Simulation summary

Task: estimate the DD-PBE0 on HSE06 geometries result for substitutional Co (Co_C) in cubic diamond (C) (charge -2, spin 3/2, about Td symmetry, nucleus: C with 3 C at 1.49 Å and 1 Co at 1.78 Å, 1.78 Å from the atom with the most spin, mean of 4 alike).
Answer: ¹³C Fermi contact term a -4.51 MHz, dipolar ¹³C hyperfine coupling constant T (A∥ = a_iso + 2T) 5.95 MHz and atomic spin population (Voronoi partitioning) 0.129 electrons